{"compound": "Ga6SbBi5", "space_group": "Cm", "system": "-1.5% uniaxial strain along [010]", "method": "GGA-PBEsol", "distance from Bi to its farthest first-shell neighbor [angstrom]": 2.745, "mean ε_trans [%]": 0.413}
{"compound": "CsCuO2", "space_group": "Cmcm", "system": "-0.75% biaxial strain in the (001) plane", "method": "GGA-PBEsol", "distance from O to its farthest first-shell neighbor [angstrom]": 1.827, "out-of-plane strain ε⊥ for the (001) orientation [%]": 0.189}
{"compound": "Al3GaO6", "space_group": "R32", "system": "R32 order with 39% unlike pairs", "method": "GGA-PBEsol", "remark": "doubtful: it includes the strain energy of another functional's geometry", "energy relative to the R3 ordering [meV per atom]": 7.906}
{"compound": "orthorhombic Cs₂SnBr₃I₃", "space_group": "Fmm2, orthorhombic", "system": "sheared by +4.5% between the [001] and [010] axes", "method": "WC", "calculated smallest direct gap [eV]": 0.270, "experiment": "unstrained Cs2SnBr3I3 (cubic, Fm-3m): band gap 1.43 eV"}